First-principles data

[HISS] one Si atom replacing C in the vicinity of the SiO2/4H-SiC(1-100) interface, site in the amorphous SiO2 film, 0.2 Å off interface 1, bonds to 1 oxygen and 3 silicon (remark: one site in one model; shallow levels aren't counted; includes a wider rearrangement of the stack): equilibrium defect charge at EF − EV = 0, referenced to the 4H-SiC valence band = 2 e, stable charge state at the CBM of 4H-SiC = 0.00 e